Computed values

Task: estimate the r²SCAN on r²SCAN+rVV10 geometries result for (-111)-oriented monoclinic ZrO2 after surface hydroxylation (4.5 × 10¹⁴ OH/cm² in bridging sites).
Answer: electronic dielectric constant (in the middle of a thin slab, along its normal) 4.9

Q: What does r²SCAN on r²SCAN+rVV10 geometries give for amorphous Si2N2O with 1.7 NH2, 3.4 OH and 3.4 NH per nm² (remark: one small patch, and a learned potential made the glass; the surface is metastable, as it has a lower form)?
A: The electronic dielectric constant (in the middle of a thin slab, along its normal) is 3.4.

Task: estimate the r²SCAN on r²SCAN+rVV10 geometries result for rutile SnO2(110) fluorinated to 4.7 bridging and 4.7 terminal F atoms nm⁻².
Answer: electronic dielectric constant (in the middle of a thin slab, along its normal) 3.9

Task: estimate the r²SCAN on r²SCAN+rVV10 geometries result for a Si0.5Ge0.5(100) slab with one Si-bound OH and one Ge-bound H per dimer, alternating between the two sides of the row (remark: one random arrangement of the alloy).
Answer: electronic dielectric constant (in the middle of a thin slab, along its normal) 12.2